crystal  symmetry  case  functional  remark  result
HfZrO4  Pc  N on O's site next to W on Hf's site, polar orthorhombic phase, Hf and Zr in alternate (001) planes, charge +3, on the O site with 2 Hf at 2.04 to 2.13 Å and 1 Zr at 2.17 Å, atom: W with 1 N at 1.86 Å and 6 O at 1.90 to 2.22 Å, part of the defect  r2SCAN  -  ground-state Bader charge of W 2.85 e
single N₂ molecule on free-standing graphene with a 6-atom ring vacancy  -  -  RPBE-D3(0) on r2SCAN+rVV10 geometries  r2SCAN+rVV10 missed its lab check on the few such cases measured; a lower path may be missing; the gas bonds to the opening on its way, and may stay there; the molecule can also react with the sheet; partly strain, at r2SCAN+rVV10's lattice constant  permeation TS energy (gas-phase reference) 0.41 eV; penetration barrier relative to the physisorption minimum 0.52 eV
amorphous oxide of Ga and Zn in the atomic ratio 5:1  -  O atom (bonded to 2 Ga and 2 Zn; 2.69 Å from the defect) at an O vacancy holding one H (charge +1; as H on metal; the missing O was bonded to 3 Ga; nearest metals Ga at 1.9 Å, Ga at 2.0 Å, Ga at 2.3 Å, Ga at 3.4 Å and Ga at 3.4 Å)  LAK on r2SCAN geometries  such values missed their lab check; a learned potential made the glass  ¹⁷O quadrupole coupling constant (C_Q) -2.30 MHz
indium gallium zinc oxide (InGaZnO₄)  No. 10  Mn incorporated on the Ga sublattice (Mn_{Ga}), Ga and Zn ordered in rows, charge -1, spin 5/2, about Cs symmetry, nucleus: Mn with 5 O at 2.06 to 2.27 Å, part of the defect and with the most spin  PBEsol on HSE06 geometries  not checked against measurements; rough, as it's sensitive to the k-mesh; the sign means little, as η is near 1  CQ(⁵⁵Mn) -7.96 MHz
amorphous phase of In-Ga-Zn-O with 4:1:1 cation stoichiometry  -  O atom (bonded to 3 In and 1 Ga; 3.15 Å from the defect) at an O vacancy (charge +2; the missing O was bonded to 2 In and 1 Ga; nearest metals In at 2.5 Å, Ga at 2.6 Å, In at 2.6 Å, In at 3.2 Å and In at 3.5 Å)  HSE06 on r2SCAN geometries  such values missed their lab check; a learned potential made the glass; the sign means little, as η is near 1  ¹⁷O quadrupole coupling constant (C_Q) 2.50 MHz
a Si vacancy near the interface of SiO2 on the polar faces of 4H-SiC (model 4)  -  6.4 Å into the 4H-SiC from interface 2, the C face, (000-1), of 4H-SiC against SiO2, at a site bonded to 4 C  r2SCAN  one site in one model; shallow levels aren't counted; the defect moves or rebonds away from this site  q(EF = E_VBM), 4H-SiC 2 e; q at EF = E_CBM (4H-SiC) -3 e
abstraction Ga(CH₃)₃(g) + F(g) → Ga(CH₂)(CH₃)₂(g) + HF(g)  -  -  ωB97X-D3(BJ)  -  ΔS_rxn at 298 K and 1 bar 22.2 J/(mol K); ΣZPE(products) − ΣZPE(reactants) -8.6 kJ mol⁻¹
bare Cu(100) slab  -  C atom (bonded to 3 H and Si; one of 2 alike) of intact adsorbed SiMe2(NMe2)2, surface concentration Γ = 0.99 nm⁻²  r2SCAN ΔSCF on r2SCAN+rVV10 geometries  its lab check passed, but had no case like this; the hole is probably overscreened in this small cell  C 1s core-level binding energy (CLBE, Fermi-level reference, aligned to one measured peak) 284.87 eV
phosphorus vacancy in the vicinity of the interface between a pseudomorphic In₀.₅Ga₀.₅P layer and GaAs(001)  -  In₀.₅Ga₀.₅P side of interface 1, d = 0.7 Å, NN = 3 Ga + 1 In  HISS  one site in one model; a metastable level in HSE06; includes a wider rearrangement of the stack; not converged with the cell's size; the same calculation in HSE06 missed its lab check  defect transition level (-2/-3) above EV of GaAs 1.44 eV
reaction IrCl3* + Si* → IrCl2* + SiCl* on Si-terminated IrSi(011) (axes b < a < c) precovered with 7.6 Si per nm²  -  surface cell area 1.57 nm²  harmonic transition-state theory on RPBE//rev-vdW-DF2  an adsorbed state may be short-lived; it may split as it lands; the surface itself rearranges; may be too fast, as any rise to the separated fragments isn't counted  log10 k_fwd (s⁻¹ per site, unit coverages) at 200 °C 5.6; log10 k_fwd (s⁻¹ per site, unit coverages) at 300 °C 6.9; log10 k_fwd (s⁻¹ per site, unit coverages) at 400 °C 7.8
am-Ga₂O₃  -  Ga atom (neighbours O at 1.77, 1.87, 1.88 and 1.89 Å; nearest metal Ga at 2.79 Å; 7.16 Å from the defect) at an O vacancy holding one H (charge 0; as H on metal; the missing O was bonded to 3 Ga; nearest metals Ga at 2.0 Å, Ga at 2.1 Å, Ga at 2.1 Å, Ga at 3.0 Å and Ga at 3.2 Å)  HSE06 on r2SCAN geometries  a learned potential made the glass; this form is never the stable one in HSE06  site-projected s spin magnetisation (PAW sphere) 0.002 electrons; on-site p spin magnetisation within the PAW radius 0.002 electrons; d-orbital spin population in the atom's PAW sphere 0.000 electrons
interstitial hydrogen near the interface between Si₃N₄ and Si(111)  -  5.8 Å into the Si from interface 1, bonded to 2 Si at charge +1, bonded to 1 Si at charge -1  TASK  one site in one model; a metastable level in HSE06; the same calculation in HSE06 missed its lab check  (+1/0) charge transition level above the Si VBM 0.69 eV; (0/-1) charge transition level above the Si VBM 0.59 eV
otherwise H-passivated Ge(001)-2×1 surface  -  reaction SiCl4(g) → SiCl3* + Cl* (dissociative adsorption; SiCl3 goes to the Ge atom and Cl to the Sn atom) at neighbouring atoms of two dimers in one row (bare Ge and bare Sn), 2.56 nm² surface cell  HSE06-D3(BJ)//r2SCAN+rVV10 with a ωB97M-V cluster correction  r2SCAN+rVV10 missed its lab check on barriers; a lower path may exist  energy barrier measured from the adsorbed state 0.67 eV; apparent barrier referenced to separated reactants 0.06 eV; back-reaction barrier (largest minimum-to-saddle climb) 2.07 eV; Ea,overall (largest energy increase from any state to a later one) 0.67 eV
amorphous oxide of In and Zn in the atomic ratio 1:2  -  Zn atom (bonded to 4 O; 3.43 Å from the defect) at interstitial H (charge -1; as H on metal; nearest metals Zn at 1.9 Å, In at 1.9 Å, Zn at 1.9 Å, Zn at 3.2 Å and Zn at 3.2 Å)  r2SCAN  not checked against measurements; a learned potential made the glass; usually not the lowest form at this charge; includes a lasting rearrangement of the glass; without the cell's charged background, about 0.2 eV higher per unit of positive charge; with the core hole its sign may differ  Zn 1s binding energy shift in the initial-state approximation, relative to the Zn mean in the pristine film -0.17 eV; initial-state ΔBE(Zn 1s) vs. the same atom without the defect -0.07 eV
gas-phase reaction SnCl₂ + CH₃SH → Sn(CH₃S)Cl + HCl  -  -  transition-state theory with Eckart tunneling on PBE0-D3(BJ)//ωB97X-D3(BJ)  the same calculation in ωB97M-V missed its lab check on rates  log10 rate constant (cm3 molecule-1 s-1, 100 °C, high-P limit) -14.8; log10 rate constant (cm3 molecule-1 s-1, 200 °C, high-P limit) -14.5; log10 rate constant (cm3 molecule-1 s-1, 300 °C, high-P limit) -14.4; log10 rate constant (cm3 molecule-1 s-1, 400 °C, high-P limit) -14.3
CCHC(O)O(ads) → CCHCO(ads) + O(ads) on the Pt(111) surface  -  -  optB88-vdW//rev-vdW-DF2  not checked against measurements  reaction energy with each species adsorbed separately 0.34 eV